Computed values

- Ag2Mn2TaS6 in C2/m: r2SCAN (remark: has imaginary modes) lowest phonon frequency ω_min (imaginary shown as negative) -69 cm^-1
- BaCaBi4O8 in R3m: r2SCAN (remark: has imaginary modes) lowest phonon frequency ω_min (imaginary shown as negative) -171 cm^-1, highest phonon frequency ω_max 536 cm^-1, highest LO phonon frequency at Γ 536 cm^-1